DFT results

compound	space group	method	wavenumber of the highest-lying longitudinal polar phonon [cm^-1]
Zn<sub>2</sub>FeCr<sub>3</sub>O<sub>8</sub>	R-3m	r2SCAN+U and HSE06	699
As<sub>2</sub>Se<sub>2</sub>S	C2/m	r2SCAN and r2SCAN+rVV10	351
CuScTe<sub>2</sub>	R3m	r2SCAN and r2SCAN+rVV10	277
Rb2Sr2(CO3)3	I213	r2SCAN	1513
Ba<sub>2</sub>PdHfO<sub>6</sub>	Fm-3m	r2SCAN	693
nickel(II) titanate	R3c	r2SCAN+U and HSE06	802
YAgTeS	R-3m	r2SCAN and r2SCAN+rVV10	308
VF2	P42/mnm	r2SCAN+U and HSE06	566